{"compound": "InNaS2", "space_group": "No. 166", "method": "hybrid DFT (HSE06)", "magnetization M [μB/atom]": 0.00}
{"compound": "AsPdTl2", "space_group": "No. 160", "method": "DFT (r2SCAN)", "magnetization M [μB/atom]": 0.00}
{"compound": "C6H5O4N2F", "space_group": "No. 14", "method": "r2SCAN+rVV10", "magnetization M [μB/atom]": 0.00}
{"compound": "GeNb8O48Pb16Ti3Zn4", "space_group": "No. 8", "method": "DFT (r2SCAN)", "magnetization M [μB/atom]": 0.00}